Calculated properties

Q: What does ωB97M-V//ωB97X-D3(BJ) give for the reaction SnHI⁺(g) → SnH(g) + I⁺(g) (remark: not checked against measurements)?
A: The dissociation energy at 0 K is 4.21 eV.